DFT results

compound & symmetry & functional & result \\
\hline
HgSiAsBi & R3m & PBE & calculated density 7.070 g/cc; ⟨d$_{NN}$⟩ 2.616 Å; unit-cell parameter a 4.235 Å; lattice parameter c 23.25 Å; avg. NN distance at the Si site (4 neighbors) 2.591 Å \\
LaPd$_2$As$_2$ & P4/mmm & PBE & calculated density 8.257 g/cc; ⟨d$_{NN}$⟩ 2.723 Å; unit-cell parameter a 4.235 Å; lattice parameter c 5.624 Å; avg. NN distance at the La site (16 neighbors) 3.399 Å \\